Q: What does HSE06 hybrid DFT give for free-standing 2H-WSe2 monolayer with Bi at the W site (remark: not checked against measurements)?
A: The formation energy when neutral (from solid Bi and bcc W) is 5.46 eV.

Q: What does rev-vdW-DF2//r²SCAN+rVV10 give for the reaction [C2H3O2]* + Mo(cht)(CO)3 → [C2H3O2]Mo(cht)(CO)2* + CO (Mo(cht)(CO)3 = tricarbonyl(cycloheptatriene)molybdenum) at a full inhibitor layer of acetic acid (bound by AcOH + OH* → C2H3O2* + H2O; 5.4 per nm²) on a-Al2O3 slab with 7.2 surface OH per nm² (lateral cell area: 1.11 nm²) (remark: not checked against measurements; one patch of a glass that a learned potential made; the reference layer relaxed to a lower form; the slab has a lower form)?
A: The reaction energy from the separated reactants to the adsorbed products is 0.65 eV and the energy of the separated products relative to the separated reactants is 0.88 eV.

Task: estimate the LAK on r²SCAN geometries result for a Ga atom (bonded to 5 O; 3.58 Å from the defect) at an O vacancy holding two H (charge +2; as one H on metal and a hydroxyl; the missing O was bonded to 2 In and 2 Zn; nearest metals Zn at 1.7 Å, Zn at 1.9 Å, In at 2.9 Å, In at 3.4 Å and Ga at 3.5 Å) in amorphous InGaZnO4 quenched at 270 K/ps (remark: such values missed their lab check; a learned potential made the glass; includes a lasting rearrangement of the glass).
Answer: ⁷¹Ga NMR quadrupolar coupling parameter C_Q 22.7 MHz

Task: estimate the ωB97X-D3(BJ) result for gaseous AlF(NH2)⁻ (singlet, anion of: amidofluoroaluminium).
Answer: Al partial atomic charge (Hirshfeld) -0.22 e, F partial atomic charge (Hirshfeld) -0.41 e and total Hirshfeld charge of the coordinated NH2 group -0.37 e

Q: What does optB88-vdW//r²SCAN+rVV10 give for the reaction HfCp(OMe)3 → HfC8H14O3(H)* (in which the surface's O-H bond parts, with what it took from the surface in brackets; HfCp(OMe)3 = (cyclopentadienyl)trimethoxohafnium) on amorphous Ta2O5 with 4.7 OH per nm² (1.27 nm² cell) (remark: r2SCAN+rVV10 missed its lab check on barriers; from a constrained structure, not a true saddle; one patch of a glass that a learned potential made; the slab has a lower form)?
A: The ΔE‡ relative to the separated reactants is -2.22 eV.

Task: estimate the rev-vdW-DF2//r²SCAN+rVV10 result for the reaction SiMe2(C2H4CF3)(NMe2) → C7H15F3NSi* + H* (by C-H scission; SiMe2(C2H4CF3)(NMe2) = (dimethylamino)dimethyl(3,3,3-trifluoropropyl)silane) on clean Ru(0001) surface (lateral cell area: 1.01 nm²) (remark: r2SCAN+rVV10 missed its lab check on barriers; crowded by its periodic images).
Answer: activation barrier relative to the adsorbed state 0.34 eV and ΔE‡ relative to the separated reactants -0.89 eV

Q: What does r²SCAN+rVV10//rev-vdW-DF2 give for an adlayer of atomic Si on Si-terminated C49-TiSi2(021) (axes a < c < b) (simulation cell of 1.36 nm² in the surface plane) (remark: not checked against measurements; lies above a mixture of thinner and denser layers in rev-vdW-DF2)?
A: The average formation energy per adsorbate with respect to SiH4 and H2 gases, 5.9 adsorbates/nm² is -0.25 eV, the average formation energy per adsorbate with respect to SiH4 and H2 gases, 7.4 adsorbates/nm² is -0.18 eV, the average formation energy per adsorbate with respect to SiH4 and H2 gases, 9.6 adsorbates/nm² is -0.14 eV and the average formation energy per adsorbate with respect to SiH4 and H2 gases, 11.1 adsorbates/nm² is -0.12 eV.

Q: What does ωB97M-V//ωB97X-D3(BJ) give for gaseous InMe(SiH3) (name: methyl(silyl)indium)?
A: The change in cation energy upon geometry optimization from the neutral structure is -0.96 eV and the E(anion//anion) − E(anion//neutral) is -0.54 eV.

Q: What does LAK + Landauer transport give for the Σ99 (557)[1-10] symmetric tilt grain boundary in fcc Cu (remark: the same calculation in r2SCAN missed its lab check; a lower structure may exist; may depend on the cell's size)?
A: The areal resistance is 0.119 fΩ m², the mean electron reflectance is 11.7 % and the ballistic Landauer conductance per unit area is 0.9839 ×10¹⁵ S/m².

Q: What does LAK give for V3B2 in No. 127 (remark: not checked against measurements)?
A: The (ρ₀λ)_a, constant mean free path is 17.5 ×10⁻¹⁶ Ω m², the c-axis ρ₀λ figure of merit in the constant-mean-free-path approximation is 10.3 ×10⁻¹⁶ Ω m² and the directionally averaged resistivity–mean free path product, constant-λ approximation is 14.2 ×10⁻¹⁶ Ω m².

Q: What does harmonic transition-state theory on rev-vdW-DF2 give for AlCl3* + CuI* -> AlCl3I* + Cu* on Al-terminated θ-CuAl2 (001) (remark: this method missed its lab check on barriers)?
A: The common logarithm of the rate constant of the forward reaction in s⁻¹ per site, at 200 °C and unit coverages is 3.8, the common logarithm of the rate constant of the forward reaction in s⁻¹ per site, at 300 °C and unit coverages is 5.3 and the common logarithm of the rate constant of the forward reaction in s⁻¹ per site, at 400 °C and unit coverages is 6.3.

Q: What does HISS give for Al on C's site in C in Fd-3m (net spin 1 μB at charge 0 and 0 μB at charge -1)?
A: The ΔQ (0/-1) is 0.41 amu^½ Å and the maximum atomic displacement between charge states 0 and -1 is 0.06 Å.